{"formula": "TaPt", "sg": "R-3m", "xc": "SCAN", "remark": "doubtful: it includes the strain energy of another functional's geometry", "relative energy vs. the P4/mmm polymorph [meV per atom]": 397.8}